First-principles data

compound & symmetry & system & functional & remark & result \\
\hline
oxygen vacancy close to the interface between amorphous SiO$_2$ and (-201) β-Ga$_2$O$_3$ & - & d = 1.4 Å from interface 1 into a-SiO$_2$, local coordination 2 × Si & HSE06 & one site in one model; not converged with the cell's size; this method missed its lab check & effective correlation energy U for defect charge q = +1 -1.50 eV \\
InP(110) slab with 2.0 HCl per nm² adsorbed on its originally bare surface & - & removal of one surface atom as PCl3(g), 1.47 nm² slab cell & HSE06//r2SCAN+rVV10 & not checked against measurements; an upper bound & energy of removal at the most favourable site found, using surface ligands where any are needed 5.05 eV \\
amorphous oxide with a metal composition of In:Ga:Zn = 2:1:1 & - & O atom (bonded to 3 In at 2.05 to 2.11 Å), pristine structure from quench run 3 & r2SCAN & such values missed their lab check; a learned potential made the glass & C_Q(¹⁷O) 5.31 MHz; asymmetry parameter η of the electric field gradient tensor 0.42 \\
amorphous gallium-zinc oxide with a cation ratio of Ga:Zn = 2:1 & - & - & TASK & a learned potential made the glass; not checked against measurements & mean effective mass of electrons 0.337 m0 \\
SiO2 on Si(001) (model 2) & - & Si atom (bonded to 3 Si at 2.35 to 2.39 Å; 0.0 Å from the defect's centre; 0.9 Å into the Si from the interface) at a Si dangling bond (backed by three Si, a centre of the Pb family) (charge -1; 0.9 Å into the Si from the interface) in a stack & PBEsol ΔSCF on HSE06 geometries & atoms' shifts narrowly missed their lab check; one small model of the interface; the frozen core made Si's shifts 12% too large in test molecules & Si 2p binding energy shift with respect to the average in the interior of defect-free silicon -1.29 eV; Si 2p binding energy shift due to initial-state effects, relative to the line averaged over the silicon interior before the defect is introduced -1.23 eV; core-hole relaxation contribution to the Si 2p photoelectron binding-energy shift, with zero at the mean line inside the defect-free silicon -0.06 eV \\
monoclinic hafnium oxide & #14 & substitutional Tc impurity at the Hf site, charge-state-specific ground-state geometry & HSE06 & the supercell may bias an open shell's anisotropy; not checked against measurements & (+1/0) charge transition level above the VBM at -1.5% hydrostatic volume change 2.011 eV; (+1/0) charge transition level above the VBM at +1.5% hydrostatic volume change 1.837 eV; defect level E(+1/0) − E$_v$, (001) biaxial strain of -2% 2.031 eV; defect level E(+1/0) − E$_v$, (001) biaxial strain of +2% 1.881 eV; defect level E(+1/0) − E$_v$, uniaxially stressed along [100] to -1% strain 1.973 eV; defect level E(+1/0) − E$_v$, uniaxially stressed along [100] to +1% strain 1.859 eV \\
bare Mo(110) & - & C atom (in CO; bonded to O, and to 3 Mo of the surface) of reacted CO2 (split into O (on Mo) and CO (on Mo)), coverage 0.89 per nm² & RPBE ΔSCF on r2SCAN+rVV10 geometries & other products may be lower & Fermi-referenced C 1s XPS binding energy calibrated to a single measured peak 284.71 eV \\
P-3m1 Pt2Al3(01-12) with one adsorbed N atom per cell & - & 151 Å² surface cell & PBEsol + SOC + Boltzmann transport & the same calculation in r2SCAN missed its lab check on pure metals & diffuse scattering fraction 1 - p (0 for specular scattering) 0.743; thickness-normalized surface resistivity contribution, Δρ·t per surface, thick film, current-direction average 22.17 μΩ cm nm; surface-scattering contribution to the resistivity–thickness product per surface, thick-film limit, current along [2-1-10] 14.21 μΩ cm nm; surface-scattering contribution to the resistivity–thickness product per surface, thick-film limit, current along [01-1-1] 30.25 μΩ cm nm; diffuse scattering cross-section per defect, σ$_{diff}$ 30.0 Å²; rise in ρd above the clean-surface value, normalised to one defect per nm² 8.96 μΩ cm nm \\
an interstitial N2 molecule in amorphous In-Ga-Zn oxide (In:Ga:Zn = 1:2:1) & - & Fermi level at the conduction band minimum, against N2 gas & r2SCAN & a learned potential made the glass; not checked against measurements; without dispersion & std. dev. of E$_{form}$ over sites bordering voids at charge 0 0.26 eV \\
ionizing electron–CoCl$_2$(OH) collision producing CoCl$_2$ + OH⁺ + 2e in the gas phase & - & - & CCSD(T)//ωB97X-D3(BJ) & not checked against measurements; a large triples correction & thermochemical threshold at 0 K 14.95 eV \\
amorphous InGaZnO4 of low density (5.24 g/cm³) & - & H atom (neighbours Ga at 1.57 Å (which has 3 O); nearest O at 2.72 and 2.80 Å) at an O vacancy holding one H (charge -1; as H on metal; the missing O was bonded to 2 Ga and 2 Zn; nearest metals Ga at 1.8 Å, Zn at 2.5 Å, Ga at 2.9 Å, In at 3.3 Å and Zn at 3.5 Å) & LAK on r2SCAN geometries & such values missed their lab check, which had only other elements; a learned potential made the glass; it may ionize in a larger cell; metals trap two of the electrons, and in HSE06 such forms are almost never as stable as charge +1; includes a lasting rearrangement of the glass & nuclear quadrupole coupling constant C_Q of ²H 0.077 MHz; asymmetry parameter η of the electric field gradient tensor 0.03 \\
Nb on Mo's site beside O on S's site in free-standing monolayer 2H-MoS2 & - & - & r2SCAN+rVV10 & not checked against measurements & formation energy when neutral (from bcc Nb, O2 gas, bcc Mo and α-S) -2.04 eV \\